Calculated properties

LDA run on GaCr in Pm3̄m, no. 221 finished: net magnetization = 0.00 μ_B/atom
r2SCAN run on Ag₂Co₄TaTi in P4̄m2, no. 115 (remark: doubtful: the cells may be in different spin or electronic states, so their differences needn't come from the stated change) finished: net magnetization = 0.10 μ_B/atom
HISS run on Ga₂Ni₄FeMn in P4/mmm, no. 123, uniaxial strain ε = +1% along [001] (remark: doubtful: it relaxed to a cell whose proportions differ from the given one's by over 8%) finished: net magnetization = 1.18 μ_B/atom
HSE06 run on Fe5Tl in P4/mmm finished: net magnetization = 2.37 μ_B/atom